[DD-PBE0 on HSE06 geometries] w-AlN, Ca replacing Al next to Ge replacing Al, charge -1, spin 1/2, about C1 symmetry, nucleus: N with 3 Al at 1.87 to 1.89 Å and 1 Ge at 2.01 Å, 2.01 Å from the atom with the most spin (remark: this charge is never the stable one): ¹⁴N isotropic hyperfine coupling constant = 66.4 MHz, ¹⁴N anisotropic hyperfine constant b (A∥ = a + 2b) = 5.13 MHz, ¹⁴N nuclear quadrupole coupling constant = 1.46 MHz, integrated spin magnetization in the atom's Voronoi volume = 0.122 electrons
[PBEsol on HSE06 geometries] h-BN, Be replacing B next to C replacing N, at the measured lattice, charge +1, spin 1/2, about Cs symmetry, nucleus: N with 3 B at 1.44 to 1.45 Å, 2.48 Å from the atom with the most spin, mean of 2 alike: ¹⁴N isotropic hyperfine coupling constant = 2.44 MHz, ¹⁴N anisotropic hyperfine constant b (A∥ = a + 2b) = 1.32 MHz, ¹⁴N nuclear quadrupole coupling constant = -0.22 MHz, integrated spin magnetization in the atom's Voronoi volume = 0.023 electrons